Calculated properties

We ran DFT-HSE06 on Zn2Sn2PAs3 in C2 and found that its maximum zone-centre vibrational frequency of the computational cell is 330.6 cm-1.